First-principles data

Within r²SCAN+rVV10, a neutral copper interstitial in MoS4Ta in P-6m2 (24 atoms/cell) is found to have a DOS within ~0.4 eV of E_F of 0.238 states/eV per atom.
Within PW91, Ag3In4 in Amm2 is found to have a DOS within ~0.4 eV of E_F of 0.340 states/eV per atom.
Within revTPSS, a neutral aluminum vacancy in AlB4Mg in Immm (24 atoms/cell) is found to have a DOS within ~0.4 eV of E_F of 0.211 states/eV per atom.
Within rSCAN, silver tin diselenide in R-3m is found to have a DOS within ~0.4 eV of E_F of 0.246 states/eV per atom.
Within GGA-PBEsol, MoSi6TaTi in P2 is found to have a DOS within ~0.4 eV of E_F of 0.325 states/eV per atom.
Within AM05, InLi4Na2Sb in R-3m is found to have a DOS within ~0.4 eV of E_F of 0.318 states/eV per atom.
NiAs-type zirconium monotelluride was studied in GGA-PBE, where its DOS within ~0.4 eV of E_F equals 0.445 states/eV per atom.
Zn substituting for Li (site 2 of 2) in Li2CdSiGe2 in R3m (1 in 8) was studied in optB88-vdW, where its DOS within ~0.4 eV of E_F equals 0.237 states/eV per atom.
Within r²SCAN, a neutral Al-on-Y antisite in Y2Ni8GaAl in Cmmm (36-atom cell) is found to have a DOS within ~0.4 eV of E_F of 0.639 states/eV per atom.
Within GGA-PBE, a zinc-on-platinum substitution in B19 PtTi (1 in every 16 substituted) is found to have a DOS within ~0.4 eV of E_F of 1.015 states/eV per atom.
Within GGA-PBE, a vanadium-on-hafnium substitution in hafnium(IV) telluride in P-3m1 (1 in every 9 substituted) is found to have a DOS within ~0.4 eV of E_F of 0.337 states/eV per atom, a spin polarization P close to the Fermi level of 25.83 %, a total spin moment per cell of 1.726 μ_B and a largest on-site spin moment of 1.833 μ_B.
Hg7KRb in P3m1 was studied in optB86b-vdW, where its DOS within ~0.4 eV of E_F equals 0.352 states/eV per atom and its mixing enthalpy with respect to P-3m1 Rb2Hg7 and P-3m1 K2Hg7 equals 1.127 meV per atom.